Within DFT-r2SCAN, the Hf(Zr) defect in ZrAl3 (space group C2/m) (1-in-8 replacement) is found to have a density of states within about 0.4 eV of the Fermi level of 0.253 states/eV per atom.
A neutral Se-on-S antisite (site 1 of 6) in TiMoS3Se (space group P3m1) (36-atom cell) was studied in rev-vdW-DF2, where its density of states within about 0.4 eV of the Fermi level equals 0.280 states/eV per atom.
The W(i) (q = 0) defect in NbWS3Se (space group P3m1) (24 atoms/cell) was studied in r2SCAN+rVV10, where its density of states within about 0.4 eV of the Fermi level equals 0.312 states/eV per atom.
ordered Si1.5Ge0.5C (space group P3m1) was studied in DFT-PBEsol, where its density of states within about 0.4 eV of the Fermi level equals 0.192 states/eV per atom.
The La(Y) defect in rock-salt YP (space group Fm-3m) (1-in-16 replacement) was studied in r2SCAN+SOC (remark: doubtful: the k-mesh, or the interpolation on it, may be too coarse), where its density of states within about 0.4 eV of the Fermi level equals 0.073 states/eV per atom.
Within revPBE+D3(BJ), the Va(Mg) (q = 0) defect (next to 10 Cu and 2 Mg) in Mg3Cu5 (space group C222) (32 atoms/cell) is found to have a density of states within about 0.4 eV of the Fermi level of 0.295 states/eV per atom.
The Va(Hf) (q = 0) defect in AlB2-type HfB2 (24 atoms/cell) was studied in DFT-PBE, where its density of states within about 0.4 eV of the Fermi level equals 0.156 states/eV per atom.
Within AM05, zinc-blende GaBi (space group F-43m) is found to have a density of states within about 0.4 eV of the Fermi level of 0.107 states/eV per atom.
PbSi11 (space group P3m1) was studied in DFT-PBEsol, where its density of states within about 0.4 eV of the Fermi level equals 0.109 states/eV per atom.
The Ti(Al) (q = 0) defect (site 2 of 4) in Ti3Al5 (space group Pmmm) (32 atoms/cell) was studied in DFT-PBE, where its density of states within about 0.4 eV of the Fermi level equals 0.699 states/eV per atom.
The As(Se) defect in ordered CdS0.5Se0.5 (space group R-3m) (1-in-7 replacement) was studied in optB88-vdW (remark: doubtful), where its density of states within about 0.4 eV of the Fermi level equals 0.244 states/eV per atom.
rock-salt ZrN was studied in DFT-PBE, where its density of states within about 0.4 eV of the Fermi level equals 0.305 states/eV per atom.